[PBEsol on HSE06 geometries] monoclinic ZrO2, Cu at the Zr position, charge 0, spin 1/2, about C1 symmetry, nucleus: Zr with 7 O at 2.08 to 2.18 Å, 2.08 Å from the atom with the most spin (remark: hardly checked against measurements for such a metal; the isotropic part is numerically unsure by about 3 MHz; the isotropic part lacks core polarization): a_iso(⁹¹Zr) = 11.2 MHz